Computed values

formula & symmetry & functional & result \\
\hline
Tl3SbF6 & R3 & r2SCAN & hole mass (harmonic mean over directions) 1.877 m_e \\
Ru$_{3}$Pt$_{2}$Ag & Cm & r2SCAN & density of states within about 0.2 eV of the Fermi level 1.071 states/eV per atom \\